isolated Ag impurity on an outermost-layer site of the (100) surface of ferromagnetic Ni / RPBE on rescaled rev-vdW-DF2 geometries (remark: the same calculation in rev-vdW-DF2 missed its lab check on pure metals) / substitution energy (Ag taken from solid Ag, Ni returned to ferromagnetic solid Ni) -0.17 eV / segregation energy (from the like site 5.2 Å deep, negative if this site is favored) -1.28 eV